Simulation summary

r²SCAN predicts that the point defect V_Zr^{0} in Zr3Al3C5 (P6_3/mmc, No. 194) (Wyckoff position 4f (1/3, 2/3, 0.6), Zr-rich conditions) has an E_form of 6.32 eV.
r²SCAN predicts that a (01-12) slab of ordered Zr0.75Ti0.25N (R-3m, No. 166) (top layer half a plane of N, then half a plane of Zr, half a plane of N and ZrTi) has an E_vac − EF of 3.51 eV.
r²SCAN predicts that a (100) slab of Ca2Fe2Si2C (C2/m, No. 12) (top layer half a plane of Ca, then Si) has an E_vac − EF of 3.47 eV.
r2SCAN with HSE06 band edges gives the point defect Sc_In in ScInO3 (R-3, No. 148) (in the growth environment that most promotes this defect) an E_form (EF at midgap) of 0.05 eV.